Simulation summary

[r2SCAN+rVV10] a shorted capacitor of tetragonal (P4mm) PbTiO3 (001) between Co-ended CoAl(001) electrodes, 16 cation planes thick, ending in TiO2 below and PbO above, CsCl-type CoAl strained to fit the film, abrupt single-domain model, polarized toward the top interface (remark: not checked against measurements; carriers spilled into the film in r2SCAN+rVV10, so barriers and fields reflect a pinned band edge, not the interface): out-of-plane polarisation at the film centre normalised to the bulk value = 80 %